First-principles data

With DFT-r2SCAN, we obtain for copper in an interstitial position in ordered inverse spinel SnZn₂O₄ [P4₁22] a Cu–O nearest-neighbour bond length for charge +3 of 1.90 Å, a Cu–O nearest-neighbour bond length for charge +2 of 1.95 Å and a Cu–O nearest-neighbour bond length for charge +1 of 1.82 Å.